Computed values

We ran r²SCAN shifted to the HSE06 gap on ZnCaBaO3 (space group Cmcm) and found that its refractive index along the a axis at 589 nm is 1.95, its index of refraction along b at a wavelength of 589 nm is 1.93 and its refractive index at 589 nm for light polarized along c is 1.91. When CaMoO6Se (space group P-1) is calculated with HSE06, the calculated Eg is 3.42 eV. We ran r²SCAN on BaCoN3 (space group Cmcm) and found that its n(Ba 5p) per atom summed over filled states is 6.0, its occupied Ba 5p band center relative to the Fermi level is -13.49 eV, its n(Co 3d) per atom summed over filled states is 7.4, its occupied Co 3d band center relative to the Fermi level is -2.86 eV, its n(N 2p) per atom summed over filled states is 3.6 and its occupied N 2p band center relative to the Fermi level is -5.50 eV. We ran r²SCAN on SnHgBa (space group P6_3/mmc) and found that its shear modulus G is 24.8 GPa, its Young's modulus E is 60.6 GPa, its Poisson ratio (ν) is 0.22, its density is 7.39 g/cm^3, its modulus of hydrostatic compression is 34.0 GPa and its universal anisotropy index (5G_V/GR + KV/KR − 6) is 0.44. When LuKCs2I6 (space group Fm-3m) is calculated with r²SCAN+SOC, the r²SCAN energy gap with spin-orbit interaction is 3.70 eV. When Bi2NiZr4 (space group I4/mcm) is calculated with r²SCAN, the CIE 1976 lightness is 74, the CIE 1976 a* coordinate is 0.00, the color parameter b* is 4 and the chroma (C*ab) is 4. We ran r²SCAN on La3Sc2S7 (space group C2/m) and found that its CIE 1976 lightness is 52, its CIE 1976 a* coordinate is -1, its color parameter b* is -8 and its chroma (C*ab) is 8. When Ag2MgLa3 (space group P4/mmm) is calculated with r²SCAN, the bulk modulus B is 46 GPa. We ran r²SCAN on ZnDyPO (space group R-3m) and found that its formation energy is -2.11 eV atom⁻¹. When jeppeite (potassium hexatitanate) is calculated with r²SCAN, the Pugh's ductility index (B/G) is 2.14, the longitudinal elastic wave velocity (vl) is 7.62 km/s, the transverse elastic wave velocity vt is 4.09 km/s, the mean acoustic wave velocity is 4.57 km/s, the Debye temperature is 583 K and the amorphous limit of the lattice thermal conductivity is 1.6 W/(m·K). We ran r²SCAN+rVV10 on Na2PbGeBr6 (space group R3) and found that its energy separation between the two highest valence bands is 1.11 eV. We ran r²SCAN+rVV10 on Bi2Mg2Ba (space group P-3m1) and found that its mean atoms-in-molecules (AIM) charge on Ba is 1.30 e, its mean atoms-in-molecules (AIM) charge on Mg is 1.51 e and its mean atoms-in-molecules (AIM) charge on Bi is -2.16 e. When K2HgSe2 (space group C2/m) is calculated with r²SCAN+rVV10 shifted to the HSE06 gap, the refractive index extrapolated to infinite wavelength is 2.00, the ε_inf is 4.00, the refractive index at 589 nm is 2.11, the long-wavelength refractive-index anisotropy is 0.556, the birefringence at a wavelength of 589 nm is 0.667 and the photon energy at which the direct absorption coefficient reaches 1 μm⁻¹ is 3.19 eV. We ran r²SCAN+rVV10 on Sr4La2Bi3O2 (space group I4/mmm) and found that its n(La 5d) per atom summed over filled states is 1.8, its occupied La 5d band center relative to the Fermi level is -3.06 eV, its n(La 4f) per atom summed over filled states is 0.2, its occupied La 4f band center relative to the Fermi level is -2.95 eV, its n(Bi 6s) per atom summed over filled states is 1.7 and its occupied Bi 6s band center relative to the Fermi level is -11.25 eV. When Sc2HfRh4Zn (space group R-3m) is calculated with r²SCAN, the ε2 at 3 eV excluding the intraband (Drude) term is 11 and the ε2 at 5 eV excluding the intraband (Drude) term is 16. We ran r²SCAN shifted to the HSE06 gap on Pd2CuK3F9 (space group C2/m) and found that its principal refractive index at 589 nm (31° from a) is 1.90, its index of refraction along b at a wavelength of 589 nm is 1.96 and its principal index of refraction at λ = 589 nm with vibration direction 33° from c is 1.97.